Simulation summary

Q: What does HSE06-D3(BJ)//r²SCAN+rVV10 give for iodoethane adsorbed on amorphous HfO2 with 6.7 OH/nm² (simulation cell cross-section 1.19 nm²) (remark: not checked against measurements; one patch of a glass that a learned potential made)?
A: The molecular adsorption energy (negative if bound) is -1.02 eV.

Task: estimate the rev-vdW-DF2 result for CH3O* dissociation to HCHO* + H* on the NiSi(111) surface exposing both Ni and Si (remark: this method missed its lab check).
Answer: activation barrier from the adsorbed reactant 1.56 eV

Q: What does rev-vdW-DF2 give for CHOH adsorbed on Ru(0001) precovered with 3.9 O per nm² (1.02 nm² cell)?
A: The net Bader charge on the adsorbate is -0.28 e, the work function change on adsorption is -0.44 eV and the highest harmonic wavenumber of the adsorbate is 3518 cm-1.

Q: What does r2SCAN meta-GGA give for a regular O atom near the interface of amorphous SiO2 on β-Ga2O3(-201) (1.3 Å into the amorphous SiO2 from interface 2, total charge +1, reaction: among the atoms of O-H, a step that breaks Ga-O, Ga-O and O-H and forms O-H) (remark: one path at one site in one model; a more direct path may be much lower; not checked against measurements)?
A: The forward barrier is 0.76 eV.

Q: What does ωB97M-V//ωB97X-D3(BJ) give for the Mo(CO)2⁺ + H dissociation pathway of isolated MoH(CO)2⁺ (remark: not checked against measurements; a ground state's spin is unsure)?
A: The dissociation energy at 0 K is 2.20 eV.

Task: estimate the RPBE//rev-vdW-DF2 result for the reaction Ru(dmbd)(CO)3(g) + 6 Al(CH3)3(g) → RuAl6(s) + dmbd(g) + 3 CO(g) + 18 CH3(g) (dmbd: 2,3-dimethylbutadiene) (remark: this method missed its lab check, putting depositions too far uphill).
Answer: electronic reaction energy 30.32 eV, reaction free energy with each gas at 1 bar (200 °C) 19.09 eV, reaction free energy with each gas at 1 bar (300 °C) 17.10 eV and reaction free energy with each gas at 1 bar (400 °C) 15.14 eV

Q: What does HSE06 hybrid DFT give for substitutional Cl on the O site in the TaN(001)/m-HfO2(001)/TaN(001) metal–insulator–metal stack (N = 7.5×10¹³ cm⁻², 2.2 Å from the electrode's outermost plane at interface 1, site with 2 Hf and 1 Ta bonds) (remark: one site in one model; only its sign was checked against measurements)?
A: The shift of the electron barrier (positive if the effective work function rises) is -0.31 eV.

Task: estimate the ωB97M-V/C-PCM//B3LYP-D4 result for the aqueous cleavage of the Si-O bond of SiF2-O in the ring SiF2O(SiH2O) (a cluster model of strained SiO2) by acid hydrolysis with H3O⁺ (explicit solvation by 3 further H2O, 1 mol dm⁻³ etchant, by an associative mechanism) (remark: this method missed its lab check; in ωB97M-V/SMD it lies below a neighboring minimum, so is no barrier from that side; probably too high, as the hydronium must stay beside the bond).
Answer: Gibbs energy of the second transition state relative to the separated reactants (Si-O breaks and 2 H transfers, 25 °C) 8.3 kJ/mol

Q: What does DLPNO-CCSD(T)/CBS//B3LYP-D4 plus ωB97M-V/SMD solvation give for Si-Si bond cleavage in Si(SiH3)2(OH)-SiH3 (a cluster model of silicon) by OH⁻ in aqueous solution (1 further explicit water, etchant at 1 mol/L, associative path) (remark: this method missed its lab check; with so few waters the separated reactants lie too high, so the etchant seems too reactive)?
A: The Gibbs energy of the reactant complex relative to the separated reactants (25 °C) is -40.3 kJ/mol, the Gibbs energy of the first transition state relative to the separated reactants (Si-O forms and H transfer, 25 °C) is 24.2 kJ/mol, the Gibbs energy of the first intermediate relative to the separated reactants (adduct, 25 °C) is -13.1 kJ/mol, the Gibbs energy of the second transition state relative to the separated reactants (Si-Si breaks, 25 °C) is 3.6 kJ/mol, the Gibbs energy of the second intermediate relative to the separated reactants (with the bond broken and a new group on the center, 25 °C) is -18.9 kJ/mol and the Gibbs energy of the third transition state relative to the separated reactants (H transfer, 25 °C) is -9.3 kJ/mol.

Task: estimate the transition-state theory on r²SCAN+rVV10 result for the reaction Si-H + H2O → Si-OH + H2 of one molecule with one Si-H bond in Si36N22C28H54 model of a-SiCN:H at 39 at% H (one representative 1.49 Å bond, attacked Si coordinated by 1 H and 3 C, leaving H by 1 Si) (remark: not checked against measurements; the glass is a bond-switching model; may be several orders of magnitude too high; no tunnelling or back reaction).
Answer: log10 of the rate constant in s⁻¹ (once the molecule is beside the bond, 25 °C) -15.5 and log10 of the rate per bond in s⁻¹ (in equilibrium with the gas at 1 bar, 25 °C) -17.6

Task: estimate the transition-state theory on PBEsol result for a single Rh adatom at a B step (with a triangular microfacet), with Sb in every second site of its edge, of Rh(111) (remark: the same calculation in r2SCAN+rVV10 missed its lab check on barriers; the adatom is metastable, as it's lower once it enters or rearranges the surface; the added element's arrangement is assumed; the prefactor is assumed, and may be tenfold off).
Answer: rate per path of descending the step by exchange (25 °C) 3.9e+06 s⁻¹, rate per path of descending the step by exchange (100 °C) 5.6e+07 s⁻¹, rate per path of descending the step by exchange (250 °C) 1.1e+09 s⁻¹ and rate per path of descending the step by exchange (400 °C) 6.1e+09 s⁻¹

Task: estimate the HSE06 on r²SCAN geometries result for the recoil ejection of SiBr from the surface of Si(111), with one H on each top Si atom, then modified (H replaced by Br: 5.2 per nm²) (kick along the outward normal to the group SiBr as a whole, which has 3 Si-Si bonds to the surface and whose Si lies 2.23 Å below the highest atom, 1.15 nm² cell at 0 K) (remark: the same calculation in r2SCAN missed its lab check on differences between elements' cohesive energies).
Answer: frozen-atom removal energy (to take neutral SiBr far away with every atom frozen) 6.23 eV

Task: estimate the r2SCAN meta-GGA result for the 16 O atoms (those within 4 Å of the defect) at an O vacancy holding one H (charge -1; as H on metal; the missing O was bonded to 3 Ga; nearest metals Ga at 1.6 Å, Ga at 1.6 Å, Ga at 2.1 Å, Ga at 3.3 Å and Ga at 3.4 Å) in amorphous Ga2O3 (a-Ga2O3) (remark: not checked against measurements; a learned potential made the glass; metals trap two of the electrons, and in HSE06 such forms are almost never as stable as charge +1; without the cell's charged background, about 0.2 eV higher per unit of positive charge).
Answer: mean initial-state O 1s binding-energy shift (relative to the same atoms without the defect) -0.13 eV

Task: estimate the r²SCAN + spin-orbit coupling + a Boltzmann size-effect model result for alpha-NbPd3 (no grain boundaries, completely diffuse surface scattering, orientation average) (remark: not checked against measurements; its bulk resistivity comes from a calculation that missed its lab check).
Answer: thin-film resistivity at 295 K (5 nm thick) 28.7 μΩ cm, thin-film resistivity at 295 K (10 nm thick) 21.6 μΩ cm, thin-film resistivity at 295 K (20 nm thick) 17.7 μΩ cm and thin-film resistivity at 295 K (50 nm thick) 15.4 μΩ cm

Task: estimate the RPBE//rev-vdW-DF2 result for the reaction BH* → B* + H* on Mo(110) precovered with 10.7 F per nm² (1.12 nm² cell) (remark: the layer has a lower arrangement that the search missed; the barrier may be too high, as the path starts above the reactants' lowest state).
Answer: reverse activation barrier from the separately adsorbed products 0.55 eV and energy of the transition state less that on the clean surface, both relative to the gas 0.60 eV

Q: What does HSE06 on r²SCAN geometries give for an O atom (bonded to 2 In, 1 Ga and 1 Zn; 3.10 Å from the defect) at an O vacancy (charge +2; the missing O was bonded to 2 In and 2 Zn; nearest metals Zn at 2.3 Å, In at 2.6 Å, Zn at 2.8 Å, In at 2.8 Å and Ga at 3.1 Å) in non-crystalline In–Ga–Zn oxide with [In]:[Ga]:[Zn] = 5:1:3 (remark: such values missed their lab check; a learned potential made the glass; includes a lasting rearrangement of the glass)?
A: The quadrupole coupling C_Q of ¹⁷O is -3.37 MHz.

Q: What does HSE06 ΔSCF on r²SCAN+rVV10 geometries give for a C atom (bonded to H, 2 C and Y; C-C 1.41 Å, C-Y 2.73 Å; one of 6 alike) of gaseous tris(ethylcyclopentadienyl)yttrium (Y(EtCp)3) (in the isolated-molecule limit) (remark: its lab check passed, but lacked some of these elements)?
A: The core-level C 1s binding energy (from the vacuum level, calibrated to one measured line) is 289.30 eV and the core-level C 1s binding-energy shift (relative to C bonded to 4 H in gaseous CH4) is -1.54 eV.

Q: What does HSE06 ΔSCF on r²SCAN+rVV10 geometries give for a surface Mg atom (bonded to 5 O, and to N of the adsorbate; 0.1 Å above the adsorbate-free surface's top heavy atom) beside intact adsorbed HNMe2 on pristine MgO (100) facet (adsorbate coverage of 0.71 per nm²) (remark: its calibration, in a metal, may not carry over)?
A: The core-level Mg 2p3/2 binding energy (from the vacuum level of the adsorbate-free surface, calibrated to one measured line) is 53.56 eV.

Task: estimate the CCSD(T)//ωB97X-D3(BJ) result for the unimolecular decomposition of HfCl2Br(g) to HfCl2(g) and Br(g) (remark: not checked against measurements; spin-contaminated).
Answer: bond dissociation energy at 0 K 4.41 eV

Q: What does HISS give for interstitial O in the Si4O5N2/Si(001) interface region (0.5 Å into the Si from interface 2, bonded to 2 Si at charge 0, Fermi level at the VBM of Si, against O2 molecules) (remark: one site in one model; not checked against measurements)?
A: The formation energy (charge 0) is -4.57 eV.

Q: What does HSE06 ΔSCF on r²SCAN geometries give for an O atom (neighbours Ga at 1.88 Å (which has 4 O), In at 2.03 Å (5 O), In at 2.11 Å (3 O); 3.15 Å from the defect) at an O vacancy (charge 0; the missing O was bonded to 1 In and 2 Ga; nearest metals In at 1.6 Å, Ga at 1.6 Å, Ga at 2.5 Å, Ga at 3.3 Å and Ga at 3.6 Å) in low-density non-crystalline InGaZnO4 (mass density 4.75 g/cm³) (remark: not checked against measurements; a learned potential made the glass; includes a lasting rearrangement of the glass)?
A: The core-level O 1s binding-energy shift (relative to its element's mean in the defect-free film) is -0.36 eV.

Q: What does HSE06 hybrid DFT give for Mg replacing Sn (Mg_Sn) in tetragonal rutile tin dioxide (charge -1, spin 1/2, about Cs symmetry, nucleus: Sn with 6 O at 2.02 to 2.09 Å, 4.78 Å from the atom with the most spin, mean of 2 alike) (remark: the isotropic part lacks core polarization)?
A: The principal ¹¹⁹Sn hyperfine value (smallest in size) is 13.5 MHz, the principal ¹¹⁹Sn hyperfine value (middle in size) is 16.9 MHz and the principal ¹¹⁹Sn hyperfine value (largest in size) is 17.0 MHz.

Q: What does r2SCAN meta-GGA give for the F–Ge complex (F_i–Ge_Zr) in m-zirconia (-1 charge state, on the oxygen site with 3 zirconium neighbors between 2.05 and 2.16 Å) (remark: such values missed their lab check)?
A: The initial-state O 1s binding-energy shift from the perfect crystal (one atom 1.6 Å from the defect's centre) is -0.92 eV, the initial-state O 1s binding-energy shift from the perfect crystal (one atom 2.0 Å from the defect's centre) is 0.41 eV, the initial-state O 1s binding-energy shift from the perfect crystal (one atom 2.1 Å from the defect's centre) is 0.41 eV, the initial-state O 1s binding-energy shift from the perfect crystal (one atom 2.6 Å from the defect's centre) is 0.23 eV, the initial-state O 1s binding-energy shift from the perfect crystal (one atom 3.0 Å from the defect's centre) is -0.54 eV and the initial-state O 1s binding-energy shift from the perfect crystal (one atom 3.1 Å from the defect's centre) is -0.36 eV.

Q: What does r²SCAN-D4//ωB97X-D3(BJ) give for the exchange reaction MoO2Br2(g) + SiH2I2(g) → MoO2BrI(g) + SiH2BrI(g) (remark: not checked against measurements)?
A: The activation enthalpy at 298 K (from separated reactants, singlet path) is 96.1 kJ/mol.